| crystal | space group | system | method | remark | ideal tensile strength (first maximum of the true stress) [GPa] | ideal strength to Young's modulus ratio |
|---|---|---|---|---|---|---|
| pentamolybdenum trisilicide (Mo5Si3) | I4/mcm | W5Si3-type structure, in tension along [100], other stresses relaxed | r2SCAN meta-GGA | this method missed its lab check | 25.1 | 0.069 |